First-principles data

Task: estimate the HSE06 with spin-orbit coupling result for orthorhombic W₃SeS₅ in Cmc2₁.
Answer: difference between the direct and fundamental band gaps (HSE06+SOC) 0.19 eV and HSE06 energy gap without minus with spin-orbit interaction 0.05 eV

Q: What does r²SCAN give for MgCoGa in P4/nmm?
A: The net spin moment is 0.00 μB/atom.